AM05 predicts that a NiAu4Cu5(110) slab (space group P4/mmm) (thickness t = 6.2 Å) has a WF of 4.88 eV.